Crystal	Symmetry	System	Theory	Remark	Result
AgCuIn4	I422, No. 97	(110) plane strained biaxially by -3%, remaining dimensions unchanged	PBEsol	-	density of electronic states g(E) within roughly 0.2 eV on either side of the Fermi level 0.345 states/eV per atom; average in-plane stress (tensile positive) -5.735 GPa
AlSb (aluminum antimonide)	I-4m2, No. 119	-	r2SCAN+D3(BJ)	-	density of electronic states g(E) within roughly 0.2 eV on either side of the Fermi level 0.353 states/eV per atom; average electron speed at the Fermi level 12.21 10⁵ m/s
Li2Ag4ZnPb	R-3m, No. 166	-1.2% isotropic strain within the (0001) plane	RPBE+D3+SOC	-	density of electronic states g(E) within roughly 0.2 eV on either side of the Fermi level 0.278 states/eV per atom
Sn3CGe2	I-4m2	+2.25% biaxial strain in the (001) plane	r2SCAN+rVV10	-	density of electronic states g(E) within roughly 0.2 eV on either side of the Fermi level 0.141 states/eV per atom
Ga4C	P-43m, No. 215	-	LDA	-	density of electronic states g(E) within roughly 0.2 eV on either side of the Fermi level 0.310 states/eV per atom
NiGaSn	I4mm, No. 107	-	PBEsol	-	density of electronic states g(E) within roughly 0.2 eV on either side of the Fermi level 0.588 states/eV per atom; average electron speed at the Fermi level 6.841 10⁵ m/s
WNbAlC	P-3m1, No. 164	-	PBE	-	density of electronic states g(E) within roughly 0.2 eV on either side of the Fermi level 0.415 states/eV per atom
hexagonal close-packed platinum	-	-	PBEsol	-	density of electronic states g(E) within roughly 0.2 eV on either side of the Fermi level 1.956 states/eV per atom; average electron speed at the Fermi level 3.640 10⁵ m/s
IrMnO4	Cmmm, No. 65	-	rSCAN	not the ground state; doubtful	density of electronic states g(E) within roughly 0.2 eV on either side of the Fermi level 0.333 states/eV per atom; spin polarization ratio near the Fermi energy 66.61 %; largest on-site spin moment 2.936 Bohr magnetons
TaTi2Si6	C222, No. 21	fixed TaTi2Al6 cell	PBEsol	-	density of electronic states g(E) within roughly 0.2 eV on either side of the Fermi level 0.364 states/eV per atom
CaMoO3	Cmcm	-	revPBE	-	density of electronic states g(E) within roughly 0.2 eV on either side of the Fermi level 0.445 states/eV per atom
Sr2FeTaO6	P4/mmm, No. 123	-	PBE	-	density of electronic states g(E) within roughly 0.2 eV on either side of the Fermi level 0.246 states/eV per atom; spin polarization ratio near the Fermi energy -44.93 %; largest on-site spin moment 3.497 Bohr magnetons
SrNiOTe	Cmcm, No. 63	-	PBEsol	-	density of electronic states g(E) within roughly 0.2 eV on either side of the Fermi level 0.374 states/eV per atom
VSbCl	P3m1, No. 156	fixed TaSbCl cell	vdW-DF-cx	doubtful	density of electronic states g(E) within roughly 0.2 eV on either side of the Fermi level 0.621 states/eV per atom; spin polarization ratio near the Fermi energy -15.21 %
Zr2CoCu	Pm, No. 6	-0.75% uniaxial deformation along [001]	PBE	-	density of electronic states g(E) within roughly 0.2 eV on either side of the Fermi level 0.882 states/eV per atom; average electron speed at the Fermi level 2.339 10⁵ m/s
K4CuCrS4	I222, No. 23	+1% isotropic strain within the (001) plane	LDA	-	density of electronic states g(E) within roughly 0.2 eV on either side of the Fermi level 0.503 states/eV per atom; spin polarization ratio near the Fermi energy 100 %; largest on-site spin moment 2.966 Bohr magnetons; E_strained − E_unstrained 0.966 meV per atom; average in-plane stress (tensile positive) 0.532 GPa
WGeSi	I4mm, No. 107	+0.5% isotropic strain within the (001) plane	r2SCAN	-	density of electronic states g(E) within roughly 0.2 eV on either side of the Fermi level 0.118 states/eV per atom
Mn3Fe3Ni2	P4mm, No. 99	-	LDA	-	density of electronic states g(E) within roughly 0.2 eV on either side of the Fermi level 1.342 states/eV per atom; spin polarization ratio near the Fermi energy 9.75 %; largest on-site spin moment 1.768 Bohr magnetons
Ni5Cd4Ga	P4/m	on the lattice of Ni5Zn4Ga	PBEsol	-	density of electronic states g(E) within roughly 0.2 eV on either side of the Fermi level 0.503 states/eV per atom
Ti3CN2	P-3m1, No. 164	+1.6% isotropic strain within the (0001) plane	r2SCAN	-	density of electronic states g(E) within roughly 0.2 eV on either side of the Fermi level 0.382 states/eV per atom
TiMoCoAl	Pmmm	-	WC	-	density of electronic states g(E) within roughly 0.2 eV on either side of the Fermi level 1.048 states/eV per atom; average electron speed at the Fermi level 3.077 10⁵ m/s
IrPdGe	P63/mmc, No. 194	-	PBEsol	-	density of electronic states g(E) within roughly 0.2 eV on either side of the Fermi level 0.542 states/eV per atom
RuCoNiSi6	P3m1	+0.5% biaxial strain in the (10-10) plane	PBEsol	-	density of electronic states g(E) within roughly 0.2 eV on either side of the Fermi level 0.371 states/eV per atom; E_strained − E_unstrained 0.411 meV per atom; average in-plane stress (tensile positive) 1.029 GPa
CoPdPt	I4mm, No. 107	-	vdW-DF-C09	-	density of electronic states g(E) within roughly 0.2 eV on either side of the Fermi level 0.995 states/eV per atom; average electron speed at the Fermi level 3.748 10⁵ m/s; spin polarization ratio near the Fermi energy -64.13 %; largest on-site spin moment 1.968 Bohr magnetons
Fe3SnGe	R3m	-	PBE	-	density of electronic states g(E) within roughly 0.2 eV on either side of the Fermi level 0.541 states/eV per atom; spin polarization ratio near the Fermi energy 16.62 %; largest on-site spin moment 2.143 Bohr magnetons
SrZn5	P6/mmm, No. 191	fixed LaZn5 cell	PBEsol	-	density of electronic states g(E) within roughly 0.2 eV on either side of the Fermi level 0.358 states/eV per atom
Zr2Ir	I4/mcm, No. 140	-	PBEsol	-	density of electronic states g(E) within roughly 0.2 eV on either side of the Fermi level 1.178 states/eV per atom
ZrTi4N5	R-3m	-	BLYP	-	density of electronic states g(E) within roughly 0.2 eV on either side of the Fermi level 0.432 states/eV per atom
alpha-MnTe	P63/mmc	-2% biaxial strain in the (0001) plane	LDA	doubtful	density of electronic states g(E) within roughly 0.2 eV on either side of the Fermi level 0.214 states/eV per atom
CoNiCu	I4mm	+2% biaxial strain in the (100) plane	PBEsol	-	density of electronic states g(E) within roughly 0.2 eV on either side of the Fermi level 0.907 states/eV per atom; average electron speed at the Fermi level 3.132 10⁵ m/s; spin polarization ratio near the Fermi energy -65.09 %; largest on-site spin moment 1.653 Bohr magnetons; average in-plane stress (tensile positive) 7.398 GPa
HfRuN2	P4/mmm, No. 123	-	RPBE	-	density of electronic states g(E) within roughly 0.2 eV on either side of the Fermi level 0.693 states/eV per atom; average electron speed at the Fermi level 3.241 10⁵ m/s; spin polarization ratio near the Fermi energy -40.83 %; largest on-site spin moment 0.458 Bohr magnetons
Ta3WC4	C2/m	-	PBE	-	density of electronic states g(E) within roughly 0.2 eV on either side of the Fermi level 0.327 states/eV per atom